DFT results

amorphous InGaZnO4 of low density (5.53 g/cm³), O atom (bonded to 2 In and 2 Ga; 3.20 Å from the defect) at an O vacancy holding one H (charge +1; as H on metal; the missing O was bonded to 2 In and 1 Zn; nearest metals In at 2.1 Å, In at 2.1 Å, Zn at 2.7 Å, Zn at 3.6 Å and Zn at 3.6 Å) by r²SCAN (remark: such values missed their lab check; a learned potential made the glass) → ¹⁷O quadrupole coupling constant (C_Q) 1.60 MHz, asymmetry ηQ of the quadrupole coupling tensor 0.53